DFT results

r²SCAN+rVV10 predicts that the reaction Hf(NMe2)4 → Hf(NMe2)3* + NMe2* (Hf(NMe2)4 = tetrakis(dimethylamido)hafnium) at a full inhibitor layer of hexafluoroacetylacetone (enol) (bound by Hhfac → C5HO2F6* + ½ H2; 2.5 per nm²) on bare Ru(0001) (1.57 nm² cell) (remark: not checked against measurements; the inhibitors move aside, over an unknown barrier) has a ΔEr for forming the adsorbed products from the non-interacting reactants of 0.11 eV. r²SCAN+rVV10//rev-vdW-DF2 gives the dissociation step *Rh(CH2CHCH2)(CO)2 → *Rh(CO)2 + *CH2CHCH2 on the (110) facet of RhAl terminated by both Al and Rh (remark: this method puts whole depositions too far uphill) a reaction energy with each species adsorbed separately of -0.29 eV. rev-vdW-DF2 predicts that the reaction Ni(Me-amd)2* + H* → Ni(Me-amd)* + HMe-amd* on Al/Ni-terminated NiAl(110) (HMe-amd: N,N'-dimethylacetamidine, Me-amd: N,N'-dimethylacetamidinate) (remark: this method puts whole depositions too far uphill) has a reaction energy with each species adsorbed separately of 0.32 eV. r²SCAN+rVV10 gives the ligand transfer F* + AlCl(CH3)2 → CH3* + AlFCl(CH3), which hands CH3 to a top Ga atom (originally bonded to 3 F and 2 O; already with 1 CH3 in place of as many F) on fluorinated (010)-oriented beta-phase Ga2O3, fluorine areal density 11.6×10¹⁴ cm⁻² (1.37 nm² cell) (remark: not checked against measurements; the ligand ends on another atom; the surface is metastable, as it has a lower form) a ΔE (separated reactants → separated products) of -1.25 eV. HSE06-D3(BJ)//r²SCAN+rVV10 predicts that the etch step F2(g) → F (on a further Si) + F (on a further Si), with the surface's Si-Si parted (the first reaction of F2 near the C-Si dimer bond of (*Si)2(*SiH)CH; C in place of the reacting Si atom) on Si(100)-2×1 with the dangling bond of every dimer atom saturated by one H (1.18 nm² cell) (remark: not checked against measurements) has an energy of reaction (infinitely separated reactants to product) of -7.66 eV. r²SCAN+rVV10//rev-vdW-DF2 predicts that the surface step CCCC* ⟶ CCC* + C* on the silicon-terminated (112) facet of tetragonal MoSi2 (remark: not checked against measurements; the surface itself rearranges) has a reaction energy with each species adsorbed separately of 0.26 eV. r²SCAN+rVV10//rev-vdW-DF2 predicts that loss of one I atom from adsorbed SiI2N(CH3)2 to the surface, forming SiIN(CH3)2* and I*, on Si-terminated Mo3Si(110) (remark: not checked against measurements) has a reaction energy with each species adsorbed separately of -0.16 eV. rev-vdW-DF2 predicts that the surface reaction CH2CO_ads → CH2_ads + CO_ads over Ni(111) (remark: not checked against measurements) has a reaction energy with each species adsorbed separately of -0.88 eV. optB88-vdW//r²SCAN+rVV10 predicts that the reaction Ru(PhEt)(Et-chd) → Ru(PhEt)* + Et-chd (Ru(PhEt)(Et-chd) = (1-ethyl-1,4-cyclohexadiene)(ethylbenzene)ruthenium) at a full inhibitor layer of butylphosphonic acid (bound by BuPO3H2 + OH* → PC4H10O3* + H2O; 3.4 per nm²) on amorphous SiO2 with 4.1 OH per nm² (1.45 nm² cell) (remark: not checked against measurements; a spectator ligand has slipped on or left its metal; one patch of a glass that a learned potential made; the slab has a lower form) has a reaction energy between isolated reactants and isolated products of 3.21 eV. optB88-vdW//rev-vdW-DF2 predicts that the dissociation of adsorbed SiH4 into adsorbed SiH3 and H on Br-precovered Mo(110) (6.2 Br atoms per nm²) (1.12 nm² cell) (remark: not checked against measurements; an adsorbed state may be short-lived; it may split as it lands) has a reaction energy with each species adsorbed separately of -0.80 eV. rev-vdW-DF2 gives loss of one I atom from adsorbed SiFI to the surface, forming SiF* and I*, on Si-terminated TaSi2(10-12) (remark: not checked against measurements; the surface itself rearranges) a reaction energy with each species adsorbed separately of -0.89 eV. RPBE//rev-vdW-DF2 gives Ta(NH3)I2* → Ta(NH3)I* + I* on the N-terminated ε-TaN(10-11) surface (remark: this method puts whole depositions too far uphill) a reaction energy with each species adsorbed separately of -0.21 eV. r²SCAN+rVV10 gives the reaction BH3(g) → BH2* + H* (dissociative adsorption) at the two atoms of one dimer (bare Ge and bare Ge) on clean Ge0.875Sn0.125(001)-2×1, strained to the lattice of Ge (−1.9%) (2.56 nm² cell) (remark: not checked against measurements; one random arrangement of the alloy; other bonds change too) an E_rxn (product vs. separated reactants) of -1.44 eV. optB88-vdW//rev-vdW-DF2 gives the reaction Ir(cyclo[CCHCHCHCH])(C2H4)2* → Ir(C2H4)2* + cyclo[CCHCHCHCH]* on Ir(111) (remark: this method puts whole depositions too far uphill) a reaction energy with each species adsorbed separately of 0.60 eV. r²SCAN+rVV10 predicts that the reaction Al (second layer) + Si (top layer) → Al (top layer) + Si (second layer) (direct exchange between the top two layers; the two bonded atoms swap places directly, with no adatom or vacancy to help) on clean strained Si(001)-(2×1), ε∥ = +3.0% (2.51 nm² cell) (remark: not checked against measurements; a bare dimer is flat rather than buckled in some state; on this stretched face a flat dimer may be lower) has a reaction energy, E(products) − E(reactants) of -0.53 eV. r²SCAN+rVV10//rev-vdW-DF2 gives the surface reaction CH3C(N)NC(CH)O_ads → CH3C(N)N_ads + CHCO_ads over Cu(111) (remark: not checked against measurements) a reaction energy with each species adsorbed separately of 0.68 eV. rev-vdW-DF2 gives loss of one F atom from adsorbed SiF4 to the surface, forming SiF3* and F*, on Si-terminated NiSi2(111) (remark: not checked against measurements) a reaction energy with each species adsorbed separately of -0.58 eV. rev-vdW-DF2 predicts that the reaction CH2* → CH* + H* on Si-terminated MnP-type RhSi(011) (axes b < a < c) (remark: not checked against measurements) has a reaction energy with each species adsorbed separately of 0.77 eV. rev-vdW-DF2 predicts that the elementary step CH4* → CH3* + H* over the silicon-terminated (021) facet of C49-phase TiSi2 (axis convention a < c < b) (remark: not checked against measurements) has a reaction energy with each species adsorbed separately of -0.53 eV. r²SCAN+rVV10 gives the etch step (*Ge)(*GeH)(*Si)Si(OH) + HBr(g) → (*Ge)(*GeH)SiBr(OH) + *SiH (HBr breaking the Si-Si back bond) on Si0.5Ge0.5(100), with OH on each dimer's Si and H on its Ge, on alternate sides of the row (at the Si that starts bonded to O at 1.66, Si at 2.36, Ge at 2.40 and Ge at 2.47 Å, whose 2.36 Å bond breaks, 1.22 nm² cell) (remark: not checked against measurements; one random arrangement of the alloy; other bonds change too) an energy of reaction (infinitely separated reactants to product) of -0.67 eV. optB88-vdW//rev-vdW-DF2 predicts that cyclo[CH(SiCl)CHCHCHCH]* → cyclo[CH(Si)CHCHCHCH]* + Cl* on Si-terminated PtSi(011) (b < a < c) (remark: not checked against measurements) has a reaction energy with each species adsorbed separately of -0.08 eV. optB88-vdW//rev-vdW-DF2 predicts that the reaction Al(C2H5)2(EtCp)* → Al(C2H5)2* + (EtCp)* on Al/Ir-terminated IrAl(110) (remark: this method puts whole depositions too far uphill) has a reaction energy with each species adsorbed separately of 0.06 eV. r²SCAN+rVV10 predicts that the reaction Ru(C6H6)(chd) → Ru(chd)* + C6H6* (Ru(C6H6)(chd) = (benzene)(1,3-cyclohexadiene)ruthenium) at a full inhibitor layer of bis(dimethylamino)dimethylsilane (bound by SiMe2(NMe2)2 → SiC4H12N* + C2H6N*; 1.1 per nm²) on clean (100)-oriented TiN surface (1.78 nm² cell) (remark: not checked against measurements; its electronic state is in doubt) has a ΔEr for forming the adsorbed products from the non-interacting reactants of -0.40 eV. optB88-vdW//r²SCAN+rVV10 gives the reaction O-H* + Hf(NMe2)4 → O-Hf(NMe2)3* + HNMe2 (Hf(NMe2)4 = tetrakis(dimethylamido)hafnium) on amorphous MoO3 with 4.1 OH per nm² (a model of molybdenum's native oxide) (1.46 nm² cell) (remark: not checked against measurements; its electronic state is in doubt; one patch of a glass that a learned potential made) a reaction energy between isolated reactants and isolated products of -1.81 eV. HSE06-D3(BJ)//r²SCAN+rVV10 gives the reaction N-H* + HfCpCl3 → N-Hf(C5H5)Cl2* + HCl (HfCpCl3 = trichloro(cyclopentadienyl)hafnium) on AlN(0001) with 3/4 ML NH2 and 1/4 ML NH3 on the top-layer Al atoms (1.00 nm² cell) (remark: not checked against measurements; the polar slab has an unscreened field) a reaction energy between isolated reactants and isolated products of -0.11 eV. optB88-vdW//r²SCAN+rVV10 gives the reaction Hf(NMe2)4 → HfC8H24N4(H)* (in which the surface's O-H bond parts, with what it took from the surface in brackets; Hf(NMe2)4 = tetrakis(dimethylamido)hafnium) at a full inhibitor layer of acetylacetone (enol) (bound by Hacac + OH* → C5H7O2* + H2O; 3.3 per nm²), less one molecule per cell, on amorphous HfO2 surface with an OH density of 6.7 nm⁻² (1.19 nm² cell) (remark: not checked against measurements; one patch of a glass that a learned potential made) a ΔEr for forming the adsorbed products from the non-interacting reactants of -0.97 eV. r²SCAN+rVV10//rev-vdW-DF2 gives the reaction I2* → 2 I* on Si-terminated NbSi2(10-12) (remark: not checked against measurements) a reaction energy with each species adsorbed separately of -2.96 eV. r²SCAN+rVV10//rev-vdW-DF2 gives loss of one H atom from adsorbed CHC to the surface, forming C2* and H*, on Al-terminated RuAl(100) (remark: not checked against measurements) a reaction energy with each species adsorbed separately of 0.27 eV. rev-vdW-DF2 gives the reaction CH3C(CH3)N* + O* → CH3C(CH2)N* + OH* on W(110) (remark: not checked against measurements) a reaction energy with each species adsorbed separately of 0.58 eV. RPBE//rev-vdW-DF2 gives N–O bond cleavage in adsorbed NO, leaving N* and O*, on NiSi(111) with mixed Ni/Si termination (remark: not checked against measurements) a reaction energy with each species adsorbed separately of -2.57 eV. HSE06-D3(BJ)//r²SCAN+rVV10 gives the etch step F2(g) → F (on 1 S) + F (on 3 Mo) (F2 breaking its F-F bond) on monolayer MoS2, with one top S in 16 missing (1.40 nm² cell) (remark: not checked against measurements) an energy of reaction (infinitely separated reactants to product) of -4.31 eV. optB88-vdW//rev-vdW-DF2 gives the dissociation of adsorbed Si2H6 into adsorbed SiH3SiH2 and H on Si-precovered Rh(111) (9.9 Si atoms per nm²) (1.01 nm² cell) (remark: not checked against measurements) a reaction energy with each species adsorbed separately of -1.02 eV.